First-principles data

## non-crystalline In–Ga–Zn oxide with [In]:[Ga]:[Zn] = 1:3:6, O atom (bonded to 2 Ga; 3.89 Å from the defect) at an O vacancy (charge +2; the missing O was bonded to 1 Ga and 2 Zn; nearest metals Ga at 1.8 Å, Zn at 2.6 Å, Zn at 3.0 Å, Zn at 3.3 Å and Zn at 3.5 Å)
r²SCAN results
remark: not checked against measurements; a learned potential made the glass; includes a lasting rearrangement of the glass; without the cell's charged background, about 0.2 eV higher per unit of positive charge; with the core hole its sign may differ
initial-state O 1s binding-energy shift (relative to its element's mean in the defect-free film): -0.63 eV
initial-state O 1s binding-energy shift (relative to the same atom without the defect): 0.05 eV

## AlMe2Cl adsorbed on TiN(111), with a full layer of O in the places of the next N, molecular adsorbate, areal density 1.08 nm⁻²
r2SCAN+rVV10 results
remark: partly dissociated, with a bond stretched by over 18%; an idealized termination; a bond of the surface opens
deformation energy of the surface: 1.96 eV
deformation energy of the adsorbate: 1.92 eV
interaction energy of the deformed adsorbate and surface: -5.40 eV
nonlocal dispersion term of the adsorption energy: -0.33 eV

## bare Si(100), with buckled dimers (p(2×2)) versus methylated amorphous SiO2 (a model of SiOCH), with 2.8 Si-CH3 and 1.4 OH per nm², initial uptake of (tert-butyl)phosphine with no inhibitor, precursor pressure of 10 Pa
transition-state theory on rev-vdW-DF2//r2SCAN+rVV10 (no better than guessing on published processes) results
remark: this method missed its lab check on sticking probabilities; first steps on ideal surfaces, not a film's selectivity; one patch of a glass that a learned potential made; the limits are for a further step that takes 1 s or no time; the slab may have a lower form; this approach missed its lab check on selectivity; uptake on SiOCH may be too low; uptake on bare Si may be too low
lower limit of log10 of the uptake rate on bare Si over that on SiOCH (400 °C): 18.2
lower limit of log10 of the uptake rate on bare Si over that on SiOCH (500 °C): 15.6
lower limit of log10 of the uptake rate on bare Si over that on SiOCH (600 °C): 13.9
upper limit of log10 of the uptake rate on bare Si over that on SiOCH (400 °C): 21.5
upper limit of log10 of the uptake rate on bare Si over that on SiOCH (500 °C): 19.4
upper limit of log10 of the uptake rate on bare Si over that on SiOCH (600 °C): 17.7

## Al0.25Ga0.75N(0001) with co-adsorbed H on surrounding sites, reaction NH3(g) + CH3* → NH2* + CH4(g) (exchange with a surface group; the molecule's H atom bonds to the surface group's C atom, and the rest of the molecule stays on the surface) at a surface Ga atom, H coverage of 3/4 monolayer, adjacent Ga-H group, surface supercell of 1.04 nm²
transition-state theory on ωB97M-V//r2SCAN+rVV10 results
remark: not checked against measurements; one random arrangement of the alloy
log10 of the rate of crossing the barrier in s⁻¹ (from the gas at 1 Torr, per free site, 700 °C): 3.7
log10 of the rate of crossing the barrier in s⁻¹ (from the gas at 1 Torr, per free site, 900 °C): 3.4
log10 of the rate of crossing the barrier in s⁻¹ (from the gas at 1 Torr, per free site, 1100 °C): 3.3
log10 of the rate constant of crossing the barrier in s⁻¹ (from the adsorbed state, 700 °C): 4.7
log10 of the rate constant of crossing the barrier in s⁻¹ (from the adsorbed state, 900 °C): 6.2
log10 of the rate constant of crossing the barrier in s⁻¹ (from the adsorbed state, 1100 °C): 7.2

## rutile TiO2/GeO2 (100) superlattice, layer thicknesses of 5 and 1 cation planes, stress-free P2/m structure, axes labeled as in ideal rutile
r2SCAN+rVV10 results
remark: not checked against measurements
lattice constant a: 4.564 Å
lattice constant b: 4.556 Å
lattice constant c: 2.935 Å
volume per formula unit: 30.51 Å³
largest deviation of a cell angle from 90°: 0.2 degrees

## dissociation of gas-phase AuCl2⁺ into AuCl⁺ and Cl
ωB97M-V//ωB97X-D3(BJ) results
remark: not checked against measurements; a ground state's spin is unsure
dissociation energy at 0 K: 1.80 eV

## amorphous-phase InGaZnO4, O atom (bonded to 2 In, 1 Ga and 1 Zn; 3.80 Å from the defect) at an O vacancy holding two H (charge 0; as two H on metals; the missing O was bonded to 1 In, 1 Ga and 1 Zn; nearest metals Ga at 1.8 Å, Zn at 2.2 Å, In at 2.3 Å, Zn at 2.8 Å and Ga at 3.6 Å)
HSE06 on r2SCAN geometries results
remark: such values missed their lab check; a learned potential made the glass; includes a lasting rearrangement of the glass
quadrupole coupling C_Q of ¹⁷O: -3.47 MHz

## aqueous half-reaction [MoOF2(OH)2]⁻ + H2O + H⁺ + e⁻ ⇌ [MoF2(OH)3(H2O)]⁻
r2SCAN-D4/SMD//B3LYP-D4 with 12 explicit outer waters results
remark: the method's mean absolute error on like measurements is 0.30 V
standard reduction potential vs SHE: -0.48 V

## the reaction CCHO* + O* → CCO* + OH* on Ru(10-11)
rev-vdW-DF2 results
remark: not checked against measurements
reaction energy (each species adsorbed separately): 0.29 eV

## perovskite-type SrTiO3 with 2 La and 1 vacancy, both on the Sr sublattice, per 8 formula units, stress-free P-4m2 structure, most stable ordering found, pseudocubic frame with a ≤ b ≤ c
PBEsol on r2SCAN+rVV10 geometries results
remark: not checked against measurements
mean Born effective charge of La along a: 4.02 e
mean Born effective charge of La along b: 4.02 e
mean Born effective charge of La along c: 4.42 e
mean Born effective charge of Sr along a: 2.55 e
mean Born effective charge of Sr along b: 2.55 e
mean Born effective charge of Sr along c: 2.56 e

## *CH3CH2C(O)CHCHCHCH → *CH3CHC(O)CHCHCHCH + *H over Ni(111)
harmonic transition-state theory on rev-vdW-DF2 results
remark: this method missed its lab check on barriers; close to its periodic image, so may depend on the cell's size
log10 of the backward rate constant in s⁻¹ (300 °C, per site at unit coverages): 8.2

## one Pd atom on a free-standing pristine PtSe2 monolayer with the octahedral 1T structure, at its adsorption site
r2SCAN+rVV10 results
Bader charge of Pd: 0.13 e
Hirshfeld moment of Pd: 0.00 μB
net spin moment: 0 μB
shortest Pd-Se distance: 2.53 Å
shortest Pd-Pt distance: 2.82 Å

## Ta(HBr)NBr4 adsorbed on the nitrogen-terminated (10-11) face of epsilon-phase TaN
rev-vdW-DF2 results
remark: this method missed its lab check
formation energy (against Ta(s), HBr(g), NH3(g) and H2(g)): -7.51 eV

## cluster of 6 Cu atoms on Ti(0001), lowest-energy flat-lying configuration
PBEsol results
remark: the program warned about an electronic state; the slab's magnetism may be an artefact
shortest Cu-Cu distance within the cluster: 2.50 Å
shortest distance to a surface Ti atom: 2.40 Å
net Hirshfeld spin moment on the cluster: 0.0 μB
adhesion energy against the free cluster frozen in this shape (positive if bound): 12.80 eV

## the gas-phase dissociation InF3(thf) → InF3 + THF, thf: tetrahydrofuran
PBE0-D3(BJ)//ωB97X-D3(BJ) results
remark: not checked against measurements
bond dissociation energy at 0 K: 1.28 eV

## adsorbed BO on Si-terminated Mo3Si(110)
r2SCAN+rVV10//rev-vdW-DF2 results
remark: the same calculation in rev-vdW-DF2 missed its lab check
formation energy (against BH3(g), H2O(g) and H2(g)): -1.86 eV

## the reaction CH2CHCCH2* → CH2CHCCH* + H* on Rh(211)
rev-vdW-DF2 results
remark: this method missed its lab check
activation barrier from the adsorbed reactant: 0.35 eV

## Si dangling-bond centre with three Si neighbours near the interface of SiO2 and Si0.75Ge0.25(001) strained to Si, 0.8 Å into the Si0.75Ge0.25 from interface 2, total charge +1, reaction: Si-H + H in a bond of the channel → bare Si + H2
r²SCAN results
remark: one path at one site in one model; the reactants have a lower arrangement; the same calculation in HSE06 missed its lab check
energy of the initial state relative to the neutral dangling bond alone, H2 in the gas and a hole at the valence edge of Si0.75Ge0.25: 0.12 eV

## Mg-doped m-Hf0.5Zr0.5O2 (P21/c), 3.12 cat% Mg, with 1.56% compensating O vacancies, on a (001) polar-phase template at -1% epitaxial strain, in its own energetically favored orientation, one Zr16Hf15MgO63 quasirandom configuration
PBEsol results
remark: not checked against measurements
mean static permittivity (at fixed strain): 18.6
static permittivity normal to the film (at fixed strain, with its long axis along the film's normal and its twofold axis in the film's plane): 15.8
mean optical permittivity: 5.08
lowest principal static permittivity (at fixed strain): 15.5
middle principal static permittivity (at fixed strain): 19.7
highest principal static permittivity (at fixed strain): 20.6

## hydroxylated β-Ga2O3(010) surface with 5.8 terminal and 5.8 bridging OH groups per nm², Ga atom (in C2H6Ga; bonded to 2 C, and to 2 O of the surface) of the adsorbed product of the step O-H* + GaMe3 → O-GaMe2* + CH4, adsorbed at a surface density of 0.73 × 10¹⁴ per cm²
PBEsol ΔSCF on r2SCAN+rVV10 geometries results
remark: its lab check passed, but had no case like this; the product may have lower forms
core-level Ga 2p3/2 binding-energy shift (relative to the substrate's own line): -0.20 eV

## NiSi2 (space group Fm-3m), Ga on Si's site
RPBE results
remark: not checked against measurements
relaxation volume: 1.7 Å³
slope of the formation energy with tensile biaxial strain in the (001) plane: -8 meV/%
slope of the formation energy with tensile strain under uniaxial stress along [100]: -2 meV/%

## the gas-phase dissociative electron attachment e⁻ + MoO2Cl(NEtMe) → MoO2(NEtMe) + Cl⁻
B2GP-PLYP-D3(BJ)//ωB97X-D3(BJ) results
remark: not checked against measurements
thermochemical threshold energy at 0 K: 1.00 eV

## Zn_Ge in free-standing puckered monolayer GeSe
rev-vdW-DF2 results
remark: an unsure charge correction; such values missed their lab check
transition level above valence band (-1/-2): 1.52 eV
transition level below conduction band (-1/-2): -0.33 eV
transition level relative to the vacuum level (-1/-2): -3.19 eV

## CO2 adsorbate on non-crystalline SiO2 with an areal density of 4.1 Si-CH3 groups per nm², molecular adsorbate, areal density 0.69 nm⁻²
HSE06-D3//r2SCAN+rVV10 results
remark: not checked against measurements; one small patch, and a learned potential made the glass; at best metastable, as a reacted form is lower in r2SCAN+rVV10
adsorption energy (negative if bound): -0.33 eV